First-principles data

Q: What does mBEEF give for Sr2AuPd3Ga4 in P-4m2 (remark: doubtful: it includes the strain energy of another functional's geometry)?
A: The formation energy is -0.80 eV per atom.

Q: What does LDA give for V2MoPb in Ama2 (remark: doubtful: it includes the strain energy of another functional's geometry)?
A: The formation energy is 0.18 eV per atom.

Task: estimate the GGA-PBEsol result for Mo3Ir2Ni in P-6m2.
Answer: formation energy -0.08 eV per atom

Q: What does GGA-PBEsol give for BeZn3TeS3 in Amm2?
A: The formation energy is -0.71 eV per atom.

Q: What does rSCAN give for Ba2GeS3 in C2/c (remark: doubtful: it includes the strain energy of another functional's geometry)?
A: The formation energy is -1.61 eV per atom.

Q: What does MACE-MPA-0 (machine-learned potential) give for LiSc4Ir2 in R-3m?
A: The formation energy is -0.69 eV per atom.

Task: estimate the SOGGA11 result for Sn5SSe3Te in I4mm.
Answer: formation energy -0.38 eV per atom

Task: estimate the LDA result for Fe2OsB3 in R32 (remark: doubtful: it includes the strain energy of another functional's geometry).
Answer: formation energy -0.27 eV per atom

Q: What does LDA give for Si2S3Se in P-1 (P-1 atomic arrangement with 50% mixed pairs) (remark: doubtful: it includes the strain energy of another functional's geometry)?
A: The formation energy is -0.62 eV per atom.

Q: What does GGA-PBEsol give for CaYAu2Sn2 in P-3m1?
A: The formation energy is -0.78 eV per atom.

Q: What does r²SCAN-L give for Ga7P2As3Sb2 in Cm?
A: The formation energy is -0.35 eV per atom.

Q: What does HSE give for CoAl2 in Fm-3m?
A: The formation energy is -0.10 eV per atom.

Q: What does PET-OMat-S (machine-learned potential) give for TaGe2 in P6222?
A: The formation energy is -0.23 eV per atom.

Q: What does MS-B86bl give for Hf2Ti2Hg2AlGa in Pmm2 (remark: doubtful: it includes the strain energy of another functional's geometry)?
A: The formation energy is -0.31 eV per atom.

Q: What does TM give for NbCr8 in I4/mmm (remark: doubtful: it includes the strain energy of another functional's geometry)?
A: The formation energy is 0.10 eV per atom.

Q: What does GGA-PBEsol give for Li3WO3H3 in R3?
A: The formation energy is -1.31 eV per atom.